DFT results

| crystal | system | functional | remark | result |
|---|---|---|---|---|
| amorphous SiO2 with 4.1 OH per 100 Å² of surface | inhibitor layer of (dimethylamino)trimethylsilane (bound by SiMe3(NMe2) + H* → SiC3H9* + C2H7N), 1.45 nm² supercell, coverage of 0.7 molecules/nm² | r2SCAN+rVV10 | one patch of a glass that a learned potential made; the slab has a lower form | highest occupied state of the slab referenced to the vacuum level -7.62 eV; slab CBM position on the absolute (vacuum) energy scale -1.82 eV |
| Si(100) slab with H surface coverage of 6.8 atoms per square nanometre, built from the bare p(2×2) surface with buckled dimers | 1.18 nm² slab cell | HSE06//r2SCAN+rVV10 | r2SCAN+rVV10 missed its lab check on level shifts | E_VBM − E_vac of the slab -5.46 eV; vacuum-aligned CBM energy of the slab -3.59 eV |